Simulation summary

Li/In co-substituted wurtzite ZnO with cation-site fractions of 25% Li and 25% In, zero pressure, one Zn<sub>24</sub>Li<sub>12</sub>In<sub>12</sub>O<sub>48</sub> SQS by r2SCAN+rVV10 -> ECN of Zn 3.9, average bond length of Zn 1.964 Å, ECN of Li 3.6, average bond length of Li 1.949 Å, ECN of In 4.2, average bond length of In 2.089 Å
hydroxylated wurtzite ZnO(0001), with 5.6 bridging OH per nm², adsorbed product of the step O-H* + Sn(NMe2)4 → O-Sn(NMe2)3* + HNMe2, coverage 0.92 per nm² by r2SCAN on r2SCAN+rVV10 geometries (remark: the slab has an unscreened polarization field; the product may have lower forms) -> ΔE<sub>vac</sub> (adsorbate-covered minus adsorbate-free surface) 1.10 eV
2H-WSe<sub>2</sub>, titanium interstitial (Ti<sub>i</sub>) by DD-RSH-CAM (remark: a lower state may be missing; a less sure level; less sure for a partly filled d or f shell; a charge may not be stable; this method missed its lab check) -> (+1/+2) CTL above the VBM 1.25 eV, (+1/+2) CTL below the CBM 0.26 eV
the reaction SiF* → F* + Si* on Si-terminated C54-TiSi2(111) precovered with 8.8 Si per nm², 1.36 nm² cell by harmonic transition-state theory on optB88-vdW//rev-vdW-DF2 (remark: the same calculation in rev-vdW-DF2 missed its lab check on clean surfaces' barriers) -> 200 °C forward rate constant, log10(k/s⁻¹) 2.2, 300 °C forward rate constant, log10(k/s⁻¹) 4.1, 400 °C forward rate constant, log10(k/s⁻¹) 5.4, log10 of the reverse reaction rate per site in s⁻¹ at unit coverages and 300 °C 5.0
amorphous phase of In-Ga-Zn-O with 5:1:3 cation stoichiometry, O atom (bonded to 3 In and 1 Ga; 3.37 Å from the defect) at interstitial H (charge -1; as a hydroxyl; nearest metals Zn at 2.6 Å, In at 2.8 Å, In at 2.9 Å, In at 3.1 Å and In at 3.1 Å) by HSE06 on r2SCAN geometries (remark: such values missed their lab check; a learned potential made the glass; metals trap two of the electrons, and in HSE06 such forms are almost never as stable as charge +1; includes a lasting rearrangement of the glass; the sign means little, as η is near 1) -> C_Q(¹⁷O) 3.22 MHz
free-standing (101) slab of tetragonal (P42/nmc) HfO<sub>2</sub> with 5 cation layers, each surface loses 1 O per 45 Å² cell and gains 2 Cl per O lost, hkl referred to a 3.6 × 3.6 × 5.2 Å cell by r2SCAN+rVV10 (remark: not checked against measurements) -> Δd_1,2/d<sub>bulk</sub> (cation layers counted from the surface, average of both surfaces) 0.2 %, Δd_2,3/d<sub>bulk</sub> (cation layers counted from the surface, average of both surfaces) 0.1 %
bare W(110), reaction MoOF4 → MoF4* + O* at a full inhibitor layer of aniline (bound by aniline → C6H6N* + ½ H2; 2.0 per nm²), less one molecule per cell,, 1.48 nm² cell, gas at 10 Pa by transition-state theory on rev-vdW-DF2//r2SCAN+rVV10 (remark: not checked against measurements; with estimated vibrations) -> log10 of the rate constant from the adsorbed state in s⁻¹ at 400 °C 13.1
polar Pca2₁ phase of ZrO<sub>2</sub> with 6.25 cat.% Dy and compensating vacancies on 1.56% of O sites, zero pressure, one Zr<sub>30</sub>Dy<sub>2</sub>O<sub>63</sub> SQS by r2SCAN+rVV10 -> Z*(Dy), mean 4.00 e, Z*(Zr), mean 5.34 e, Z*(O), mean -2.67 e
Σ5 (430)/(100)[001] asymmetric tilt grain boundary in rock-salt MgO by DFT (r2SCAN) (remark: not checked against measurements) -> GB energy 1.814 J m-2, grain-boundary free volume per unit area 1.21 Å
gaseous SiBr(OMe), name: bromo(methoxo)silicon by ωB97X-D3(BJ) -> charge on the Si atom from Hirshfeld population analysis (HPA) 0.29 e, charge on the Br atom from Hirshfeld population analysis (HPA) -0.17 e, Hirshfeld charge of the OMe group -0.12 e
amorphous In-Ga-Zn oxide (In:Ga:Zn = 10:1:1), metal with a share of the trapped electrons at an O vacancy (charge 0) by LAK ΔSCF on r2SCAN geometries (remark: not checked against measurements; a learned potential made the glass; most sites may ionize in a larger cell; some sites include a lasting rearrangement of the glass) -> In 3d core-level shift (CLS) averaged over 27 In sites and referenced to the mean In binding energy in the defect-free film -0.35 eV, min. ΔBE(In 3d) (27 In sites, vs. mean In BE of the defect-free film) -0.88 eV, In 3d BE shift vs. the defect-free film's In mean (highest of 27 sites occupied by In) 0.17 eV, site-to-site variation (1σ) in the In 3d core-level shift across the 27 sites where the atom in question is In 0.26 eV, In 3d ⟨ΔE<sub>b</sub>⟩ over the 3 sites with bonds to 3 O (zero at the mean In binding energy of the film without defects) -0.09 eV, In 3d ⟨ΔE<sub>b</sub>⟩ over the 15 sites with bonds to 4 O (zero at the mean In binding energy of the film without defects) -0.41 eV
protolytic cleavage of a ligand from MoF<sub>6</sub> by CH<sub>3</sub>CH(CH<sub>3</sub>)OH yielding Mo(CH<sub>3</sub>CH(CH<sub>3</sub>)O)F<sub>5</sub> and HF in the gas phase by ωB97M-V//ωB97X-D3(BJ) (remark: this method missed its lab check on transition metals' reaction enthalpies) -> ΔH<sub>r</sub>(T = 298 K) -38.3 kJ mol⁻¹, Gibbs free energy change for the reaction at 100 °C and 1 bar -35.2 kJ mol⁻¹, Gibbs free energy change for the reaction at 200 °C and 1 bar -33.8 kJ mol⁻¹, Gibbs free energy change for the reaction at 300 °C and 1 bar -32.3 kJ mol⁻¹, Gibbs free energy change for the reaction at 400 °C and 1 bar -30.9 kJ mol⁻¹